Calculated properties

gaseous Zn(SH)⁺, singlet, cation of: (sulfanyl)zinc / ωB97X-D3(BJ) / energy of zero-point vibrations: 0.240 eV
YNi2Si2 [I4/mmm], r2SCAN structure / r2SCAN + Boltzmann transport with a constant mean free path (remark: this method missed its lab check; the mean Hall coefficient's sign depends on the scattering that is assumed; the bands' parts of the mean Hall coefficient nearly cancel, so unequal scattering could change even its sign) / weak-field ordinary Hall coefficient at 295 K with the magnetic field along the a axis: 0.480 ×10⁻¹⁰ m³/C / weak-field ordinary Hall constant at 295 K for a c-axis field (positive if hole-like): -1.20 ×10⁻¹⁰ m³/C / low-field ordinary Hall constant at 295 K, averaged over field directions (positive if hole-like): -0.079 ×10⁻¹⁰ m³/C
amorphous Ta2O5 layer between (001)-oriented TiN electrodes with an additional 5.2 oxygen atoms per square nanometre, O atom (bonded to 1 Ti at 1.83 Å and 1 Ta at 1.86 Å with an angle of 121°; 1.8 Å into the amorphous Ta2O5 from the electrode's outer plane) in a stack / r2SCAN ΔSCF (remark: atoms' shifts narrowly missed their lab check; one small model of the interface; the shift's zero is unsure by a few tenths of an eV) / ΔEB(O 1s) relative to the a-Ta2O5 average taken 3–5.5 Å from the metal electrode: -0.65 eV
bare buckled-dimer Si(100)-p(2×2) + F (6.8 nm⁻²), recoil ejection of SiF from the surface, kick along the outward normal to the group SiF as a whole, which has 3 Si-Si bonds to the surface and whose Si lies 1.51 Å below the highest atom, 1.18 nm² cell at 0 K, one trajectory after a recoil of 8.498 eV / r2SCAN molecular dynamics / max. SiF restoring force: 4.68 eV/Å / height gain of the SiF at peak restoring force: 1.19 angstrom / angle of departure from the surface normal as the recoiling SiF comes clear: 26 deg / parallel kinetic energy E∥ of SiF on clearing the surface: 0.18 eV / internal (rotational + vibrational) kinetic energy of the ejected SiF as it comes clear: 0.13 eV / slab KE as the SiF fragment clears the surface: 0.81 eV
InGaZnO4 [P2/m], Al on Zn's site next to a vacancy of O, with its cations ordered, on the O site with 3 In + 1 Zn neighbours at a mean 2.12 Å, net spin 0 μB at charge +3 and 1 μB at charge +2 / DD-r2SCAN (remark: one charge is never the lowest (negative U); the pair isn't bound at some charges) / generalised configuration coordinate offset ΔQ between the +3 and +2 charge states: 3.67 amu^½ Å / max. atomic displacement, +3/+2: 0.18 angstrom
AlMe3 adsorbed on bare NiAl(110), coverage 1.08 per nm², intact / vdW-DF2 (remark: the same calculation in r2SCAN+rVV10 missed its lab check; counts from the monomer, though the vapour can be largely dimers) / binding energy to the surface (negative if bound): -0.45 eV
HfPtGa [#190], r2SCAN structure / r2SCAN with spin–orbit coupling + Boltzmann transport with a constant relaxation time (remark: the same calculation in r2SCAN missed its lab check on Hall coefficients for a constant mean free path; a component's sign depends on the scattering that is assumed; so anisotropic that a polycrystal's value can lie far from the mean) / weak-field ordinary Hall coefficient at 295 K with the magnetic field along the a axis: -7.78 ×10⁻¹⁰ m³/C / weak-field ordinary Hall constant at 295 K for a c-axis field (positive if hole-like): 17.0 ×10⁻¹⁰ m³/C / low-field ordinary Hall constant at 295 K, averaged over field directions (positive if hole-like): 0.491 ×10⁻¹⁰ m³/C
clean Ru(0001) surface, bis(ethylcyclopentadienyl)ruthenium adsorbed on a full inhibitor layer of 1,2,4-triazole (bound by triazole → C2H3N3*; 3.8 per nm²), 1.57 nm² cell / r2SCAN+rVV10 / closest approach of the molecule's C to any inhibitor H atom: 2.32 angstrom / precursor Ru height above the top non-hydrogen atom of the undisturbed layer: 3.4 angstrom / Bader net charge of the adsorbate: -0.01 e